Computed values

barium silver gold oxide Ba₂AgAuO₄ (C2/m) | r2SCAN (remark: without LO-TO splitting) | highest optical phonon frequency at Γ 550 cm-1
InGaAl₂P₂Sb₂ (P2), (001)-plane biaxial strain: +2.4% | HSE06 (remark: without LO-TO splitting) | highest optical phonon frequency at Γ 368 cm-1
Ca₃Zn₂Ga intermetallic (P4/mmm), (100)-plane biaxial strain: -0.5% | r2SCAN (remark: without LO-TO splitting) | highest optical phonon frequency at Γ 181 cm-1
CuNiZn₂ intermetallic (P4/mmm) | HSE06 (remark: without LO-TO splitting) | highest optical phonon frequency at Γ 231 cm-1
germanium ditelluride (P4₁2₁2) | HSE06 (remark: without LO-TO splitting) | highest optical phonon frequency at Γ 256 cm-1
lithium cadmium gallium telluride LiCd₂GaTe₄ (I-42m), at a pressure of 1.5 GPa | PBEsol (remark: without LO-TO splitting) | highest optical phonon frequency at Γ 343 cm-1
magnesium lead selenide MgPb₂Se₃ (P-3m1), (0001)-plane biaxial strain: -1.2% | PBEsol (remark: without LO-TO splitting) | highest optical phonon frequency at Γ 232 cm-1
In₄S₄TeSe (C2/m) | HSE06 (remark: without LO-TO splitting) | highest optical phonon frequency at Γ 315 cm-1